First-principles data

Be2Zn3Se4Te (space group R3m), -2% biaxial strain in the (11-20) plane; GGA-PBEsol; strain energy E_s: 7.150 meV per atom; ⟨σ_∥⟩ (tension positive): -2.734 GPa
calcium stannate (space group No. 148), -3% uniaxial deformation along [11-20]; r2SCAN+D3(BJ)-ATM; strain energy E_s: 6.248 meV per atom; uniaxial stress σ (positive in tension): -4.824 GPa
CdAl4As4S (space group No. 160), biaxially strained by -0.5% in the (10-10) plane; GGA-PBEsol; strain energy E_s: 0.482 meV per atom; ⟨σ_∥⟩ (tension positive): -0.670 GPa
GaBNAs (space group No. 187), biaxially strained by +1% in the (0001) plane; r2SCAN+D3(BJ); strain energy E_s: 5.202 meV per atom; ⟨σ_∥⟩ (tension positive): 5.164 GPa
Y2S2Se (space group No. 71), [010], [100] shear strain component = +2.25%; GGA-PBEsol; strain energy E_s: 1.120 meV per atom; stress in shear: 0.597 GPa
CdN6 (space group No. 5), +2.4% uniaxial deformation along [100]; GGA-PBEsol; strain energy E_s: 0.748 meV per atom; uniaxial stress σ (positive in tension): 0.693 GPa
AlSiCN (space group P3m1), -2.4% uniaxial strain along [11-20], other dimensions held; r²SCAN; strain energy E_s: 9.364 meV per atom; uniaxial stress σ (positive in tension): -12.04 GPa
monoclinic Ba2BiTaO6, biaxially strained by +2% in the (100) plane; PET-OMat-S (machine-learned potential); strain energy E_s: 9.946 meV per atom; ⟨σ_∥⟩ (tension positive): 4.727 GPa